Calculated properties

r2SCAN+rVV10//rev-vdW-DF2 gives the elementary step SiH3CH3* ⟶ CH3* + SiH3* on Mo3Si(110) (Si termination) precovered with 3.7 PF3/nm² (slab area 1.35 × 10⁻¹⁴ cm² per cell) (remark: not checked against measurements; the layer rearranges into a higher form than its reference, and a lower one may exist) a reaction energy for separately adsorbed reactants and products of 0.38 eV.
r2SCAN gives wurtzite-type Zn0.67Mg0.33O with calcium substituted on 16.7% of the cation sites (stress-free, single Zn24Mg16Ca8O48 special quasirandom structure, collective polarization reversal through the hexagonal-BN-like intermediate) (remark: not checked against measurements) an energy offset of the reversed-polarization state from the starting state, without dopant migration of -3.7 meV per formula unit and a half the switched polarization along c of 71.1 μC/cm².
r2SCAN gives O diffusion along the Σ11 (113)[1-10] symmetric tilt grain boundary in bcc Mo (remark: this method missed its lab check) an E_seg relative to the most stable bulk Mo site (negative = bound) of -2.50 eV.
r2SCAN ΔSCF on r2SCAN+rVV10 geometries gives an O atom (in CH4AlO; bonded to H and Al, and to La of the surface; accepting 2 H bonds from O) of the adsorbed product of the step O-AlMe2* + H2O → O-AlMe(OH)* + CH4 (earlier: AlMe3 monomer binds at O-H and loses Me as CH4) on hydroxylated hexagonal La2O3(0001), with 10.0 OH per nm² (coverage 0.83 per nm²) (remark: its lab check passed, but had no case like this; one of several forms of this termination; the surface is metastable, as it has a lower form; the substrate's O line converged slowly; the product may have lower forms) an initial-state part of BE(O 1s) − BE(substrate O 1s) of 1.80 eV.
r2SCAN ΔSCF gives an In atom (with a share of the trapped electrons; neighbours O at 2.13, 2.25 and 2.27 Å; nearest metal Zn at 3.07 Å; 2.42 Å from the defect) at interstitial H (charge -1; as a hydroxyl; nearest metals In at 2.4 Å, Zn at 2.5 Å, Zn at 2.5 Å, In at 2.6 Å and Zn at 3.4 Å) in amorphous In-Zn oxide (In:Zn = 1:2) (remark: not checked against measurements; a learned potential made the glass; it may ionize in a larger cell; metals trap two of the electrons, and in HSE06 such forms are almost never as stable as charge +1; without the cell's charged background, about 0.2 eV higher per unit of positive charge) an E_B(In 3d) − ⟨E_B(In 3d, defect-free film)⟩ of -0.39 eV.
binary-encounter-Bethe (BEB) theory on Hartree-Fock orbitals with an ωB97M-V threshold gives gaseous In(AsH3) (name: (arsine)indium) (remark: this method missed its lab check) a total electron ionization (EI) cross-section maximum of 10.9 Å².
rev-vdW-DF2 predicts that the reaction Cu(P(CH3)3)(Cp)* → Cu(Cp)* + P(CH3)3* on Al-terminated θ-CuAl2(001) precovered with 6.6 CH3 per nm² (1.83 nm² cell) (remark: the surface itself rearranges; the layer rearranges into a higher form than its reference, and a lower one may exist) has a d_TS(Cu-P), breaking bond of 2.79 Å, an abs(ν_imag) at the TS, rigid slab of 57 1/cm, a net adsorbate charge at the transition state from Bader analysis of -0.89 e and a zero-point energy correction to the forward activation energy of -0.02 eV.
harmonic transition-state theory on optB88-vdW//rev-vdW-DF2 gives the reaction Sc(MeCp)3* → Sc(MeCp)2* + (MeCp)* on Al/Sc-terminated Al3Sc(111) precovered with 6.9 H per nm² (slab area 2.03 × 10⁻¹⁴ cm² per cell) (remark: the same calculation in rev-vdW-DF2 missed its lab check on clean surfaces' barriers; the surface itself rearranges; the barrier may be too high, as the path starts above the reactants' lowest state; the search may have missed a lower arrangement of the layer; no saddle was found on the path; may be too fast, as any rise to the separated fragments isn't counted) a log10 of the forward rate coefficient in s⁻¹ at 200 °C of 8.3, a log10 of the forward rate coefficient in s⁻¹ at 300 °C of 9.2 and a log10 of the forward rate coefficient in s⁻¹ at 400 °C of 9.9.
DD-RSH-CAM gives a substitutional Rh impurity at the Ti site (RhTi) in tetragonal perovskite barium titanate (remark: the perfect host is probably unstable at 0 K; a charge may not be stable) a zero-phonon energy for electron capture at a centre of charge 0 of 2.92 eV, a relaxation energy E_rel (electron capture, initial charge 0) of 0.98 eV, an average phonon energy ⟨ħω⟩ for electron trapping at a defect of charge 0 of 79 meV, a lower limit on the Huang–Rhys factor for electron capture by a center of charge 0 of 12.3, a classical barrier for electron capture by multiphonon emission at a center of charge 0 of 0.96 eV and a free-to-bound emission peak (radiative electron capture, initial q = 0) of 1.94 eV.
r2SCAN+rVV10 predicts that the reaction Sn-O-H* + GaMe3 → Sn-O-GaMe2* + CH4 (next cycle's ligand exchange; following O-H* + SnCl4 → O-SnCl3* + HCl and then O-SnCl3* + H2O → O-SnCl2(OH)* + HCl and then O-SnCl2(OH)* + H2O → O-SnCl(OH)2* + HCl and then O-SnCl(OH)2* + H2O → O-Sn(OH)3* + HCl; the grafted Sn is bonded to one O and one OH of the surface) on (101) surface of α-cristobalite SiO2 with 4.9 Q³ silanols per nm² (simulation box cross-sectional area: 1.63 nm2) (remark: the starting surface has a lower form; charges from the smooth valence density) has a Bader charge on the reacting O atom in the transition state of -1.19 e, a Bader charge on the reacting H atom in the transition state of 0.44 e, a Bader charge on the reacting Ga atom in the transition state of 1.40 e and a Bader charge on the reacting C atom in the transition state of -0.46 e.
LAK on r2SCAN geometries gives an O atom (of a hydroxyl; neighbours Zn at 2.18 Å (which has 5 O), In at 2.27 Å (6 O), In at 2.37 Å (6 O); H at 0.970 Å; 0.97 Å from the defect) at interstitial H (charge -1; as a hydroxyl; nearest metals In at 2.4 Å, Zn at 2.5 Å, In at 2.7 Å, In at 2.9 Å and In at 2.9 Å) in amorphous In-Zn-O with In:Zn = 5:1 (remark: such values missed their lab check; a learned potential made the glass; it may ionize in a larger cell; metals trap two of the electrons, and in HSE06 such forms are almost never as stable as charge +1) a ¹⁷O C_Q of -6.64 MHz and an EFG asymmetry parameter η of 0.36.
r2SCAN gives MgAl2O4 in Fd-3m (spinel structure, in shear on (111) along [-1-12], other stresses relaxed) (remark: past the first instability in r2SCAN) a lowest phonon frequency at 24.5% shear strain (small-supercell wavevectors, translational modes excluded, negative if imaginary) of -3.28 THz and a lowest phonon frequency at 28% shear strain (small-supercell wavevectors, translational modes excluded, negative if imaginary) of -5.03 THz.
LAK on r2SCAN geometries gives an O atom (bonded to 1 Ga and 2 Zn; 2.69 Å from the defect) at an O vacancy holding one H (charge -1; as H on metal; the missing O was bonded to 1 Ga and 3 Zn; nearest metals Ga at 1.7 Å, Zn at 1.9 Å, Zn at 2.1 Å, Zn at 2.3 Å and Ga at 3.5 Å) in amorphous Ga-Zn-O with Ga:Zn = 1:2 (remark: such values missed their lab check; a learned potential made the glass; metals trap two of the electrons, and in HSE06 such forms are almost never as stable as charge +1; the sign means little, as η is near 1) a ¹⁷O C_Q of 4.11 MHz.
transition-state theory on r2SCAN+rVV10 gives the reaction TiCl4 → TiCl3* + Cl* (dissociative adsorption) on bare Cu2O(111) (simulation box cross-sectional area: 1.24 nm2) (remark: this method missed its lab check on barriers; other bonds change too) a lg(k/s⁻¹) for passage over the barrier from the adsorbed state at 100 °C of 8.8, a lg(k/s⁻¹) for passage over the barrier from the adsorbed state at 200 °C of 9.7, a lg(k/s⁻¹) for passage over the barrier from the adsorbed state at 300 °C of 10.4 and a lg(k/s⁻¹) for passage over the barrier from the adsorbed state at 400 °C of 10.8.
DD-r2SCAN gives a complex of a substitutional Sn impurity at the Hf site and a substitutional C impurity at the O site (SnHf–CO) in baddeleyite-type hafnium oxide (3-coordinate O site, mean O–Hf bond length 2.08 Å, spin-only moments 1 μB (charge +3) and 0 μB (charge +2)) (remark: it has rearranged away from the named sites; one charge is never the lowest (negative U); such barriers missed their lab check, and real ones can be far lower) a ΔE_b for electron capture, q = +3 (classical, from potential energy curves along the configuration coordinate) of 1.21 eV and an E_b (Marcus), electron capture, q = +3 of 1.24 eV.
RPBE on r2SCAN geometries gives Cr on Hf's site in HfB2 in P6/mmm (rich limits set by the pure elements or spontaneous vacancies, ignoring other compounds) (remark: not checked against measurements; may not be converged with the cell's size) a solution energy of Cr under Hf-rich conditions, relative to bulk Cr of 3.04 eV and a solution energy of Cr under B-rich conditions, relative to bulk Cr of 0.11 eV.
RPBE//rev-vdW-DF2 predicts that the reaction RuCp2* → Ru(Cp)* + (Cp)* on Al-terminated RuAl(100) precovered with 14.9 Al per nm² (slab area 1.61 × 10⁻¹⁴ cm² per cell) (remark: the layer is metastable; DFT didn't follow the whole path; it binds differently on the clean surface; the clean surface's value is doubtful) has an E_TS(covered) − E_TS(clean), both relative to the gas phase of -1.71 eV.
LDA predicts that ZrO2 (polar orthorhombic, Pca2_1) with Ca on 3.12% of cation sites and O-site vacancies of which 1.56% of O sites are compensating and 3.12% uncompensated (stress-free cell, one SQS of composition Zr31CaO61, uniform +P to -P reversal, polar ↔ spacer layers) (remark: the same calculation in r2SCAN+rVV10 missed its lab check; an electronic state is unsure; real films switch at far lower fields) has an intrinsic coercive field from the maximum slope of the switching path, forward of 8.9 MV/cm and an E_c (intrinsic, max. path slope, backward) of 7.2 MV/cm.
r2SCAN+rVV10 predicts that a tetragonal PbZr0.5Ti0.5O3(001) film (space group P4mm) between two short-circuited SrO-terminated SrVO3(001) electrodes (17 cation planes thick, ending in (Zr,Ti)O2, ordered alloy, cubic perovskite SrVO3 strained to fit the film, abrupt single-domain model, planes counted from the interface that the polarization points away from) (remark: not checked against measurements) has an average cation charge from Bader analysis in cation layer 13 of 2.47 e, an average cation charge from Bader analysis in cation layer 14 of 1.40 e, an average cation charge from Bader analysis in cation layer 15 of 2.46 e, an average cation charge from Bader analysis in cation layer 16 of 1.40 e and an average cation charge from Bader analysis in cation layer 17 of 2.43 e.
HSE06 on r2SCAN geometries predicts that an O atom (bonded to 3 In; 3.35 Å from the defect) at interstitial H (charge +1; as a hydroxyl; nearest metals In at 2.5 Å, In at 2.6 Å, Zn at 2.6 Å, In at 2.7 Å and Zn at 2.7 Å) in a-In–Ga–Zn–O with cation ratio In:Ga:Zn = 5:1:3 (remark: such values missed their lab check; a learned potential made the glass) has a ¹⁷O C_Q of 4.87 MHz.
r2SCAN+rVV10 predicts that a lone Sn adatom at a square-microfaceted A step on Re(0001) has a step attachment energy at the ascending step edge, relative to the terrace (negative if bound to the step) of -1.137 eV.
PBEsol gives Re_5/1T-HfS2 (monolayer) (lowest-energy isomer identified, without surface reaction) (remark: the same calculation in r2SCAN+rVV10 missed its lab check; a much lower form may have been missed; a larger cell may hold a lower, longer shape; rests on an intact structure that is metastable against reacting with the surface; the flat form isn't level) an island binding energy per atom with respect to well-separated adatoms (> 0 if bound) of 0.66 eV, a ΔE for detaching one adatom to infinite separation on the surface of 0.82 eV, an energy per atom above the bulk-metal reference of 2.96 eV and an average binding energy per atom of the supported cluster, free-atom reference (positive = bound) of 5.82 eV.
HISS gives one F atom replacing one O atom in amorphous In-Ga oxide (In:Ga atomic ratio 1:1) (remark: a learned potential made the glass; not checked against measurements; the sites that gave a value needn't be typical) a standard deviation over sites of the Fermi level, counted upwards from the conduction band minimum, at which the ion takes two electrons and parts into a neutral O vacancy and a distant ion (charge +1) of 0.26 eV.
r2SCAN predicts that a vacant Si site near the boundary between SiO2 and a Si(111) substrate (1.9 Å into Si from interface 1, 4-fold Si-coordinated site) (remark: one site in one model; a lower electronic state wasn't relaxed; a nearby site is lower; a lower state of another sort isn't counted; the same calculation in HSE06 missed its lab check) has a defect effective U parameter centered on charge state +1 of 0.19 eV.
RPBE//rev-vdW-DF2 predicts that atomic F adsorbed on Si-terminated MnP-type RhSi(011) (axes b < a < c) precovered with 15.2 Si per nm² (slab area 1.58 × 10⁻¹⁴ cm² per cell) (remark: the same calculation in rev-vdW-DF2 missed its lab check on clean surfaces) has an adsorption energy E_ads (negative = bound) of -5.10 eV and a ΔΔE_ads vs. clean surface (positive = weaker binding) of -0.01 eV.
r2SCAN+rVV10//rev-vdW-DF2 predicts that the reaction SiH3N(CH3)2* → N(CH3)2* + SiH3* on Si-terminated NbSi2(10-12) precovered with 5.2 I per nm² (1.53 nm² cell) (remark: the same calculation in rev-vdW-DF2 missed its lab check on clean surfaces' barriers; the layer rearranges into a higher form than its reference, and a lower one may exist; further bonds break past the saddle) has an apparent activation energy relative to the gas-phase reactant of 0.82 eV.
r2SCAN+rVV10 predicts that CH4 adsorbed on fluorinated monoclinic ZrO2(001), with 7.5 bridging F per nm² (coverage 0.93 per nm², intact) has a shortest C-Zr bond length between adsorbate and surface of 3.10 Å and a largest change in carbon-hydrogen bond length on adsorption of 0.006 Å.
r2SCAN with HSE06 band edges gives Cu on Zr's site in HfZrO4 in Cmmm (remark: such peaks were too low in GaN; this method missed its lab check on levels) a free-to-bound emission peak (radiative electron capture, initial q = -1) of 2.49 eV.
transition-state theory on RPBE gives a lone Pt adatom at a square-microfaceted A step on Co(0001) (remark: the same calculation in r2SCAN+rVV10 missed its lab check on barriers) a terrace hopping rate per path at 25 °C of 3.1e+09 s⁻¹, a terrace hopping rate per path at 100 °C of 1.1e+10 s⁻¹ and a terrace hopping rate per path at 250 °C of 4.6e+10 s⁻¹.
r2SCAN predicts that a Ga atom (bonded to 4 O and 1 H; to 4 O without the defect; 1.76 Å from the defect) at an O vacancy holding two H (charge +2; as one H on metal and a hydroxyl; the missing O was bonded to 2 In and 2 Ga; nearest metals Ga at 1.8 Å, Ga at 1.9 Å, In at 2.7 Å, In at 3.2 Å and Ga at 3.5 Å) in amorphous In-Ga oxide (In:Ga = 2:1) (remark: not checked against measurements; a learned potential made the glass; includes a lasting rearrangement of the glass; without the cell's charged background, about 0.2 eV higher per unit of positive charge; with the core hole its sign may differ) has an initial-state Ga 1s core-level shift (CLS) from the mean Ga binding energy in the defect-free film of 0.74 eV and an initial-state gallium 1s core-electron binding energy minus that of the same atom without the defect of 0.45 eV.
LAK on r2SCAN geometries gives a Zn atom (bonded to 4 O; 3.00 Å from the defect) at interstitial H (charge -1; as H on metal; nearest metals Zn at 1.6 Å, Zn at 1.9 Å, Zn at 2.1 Å, Zn at 3.0 Å and Zn at 3.1 Å) in amorphous In-Zn oxide (In:Zn = 1:5) (remark: such values missed their lab check; a learned potential made the glass; usually not the lowest form at this charge; the sign means little, as η is near 1) a QCC C_Q for Zn-67 of -11.5 MHz.
optB88-vdW on rev-vdW-DF2 geometries gives an ordered monolayer of the amine C18H39N (R-NH2 → RNH2*, R = octadecyl) on pristine Rh(111) (packing density 4.02 molecules/nm², 1 per supercell) (remark: not checked against measurements; noisy by about 0.05 eV) a substrate workfunction (WF) before SAM deposition of 5.46 eV.